[HSE06 hybrid DFT] trigonal Gd2 La1 Pb9 [P-3m1]: volume = 29.3 Å³/atom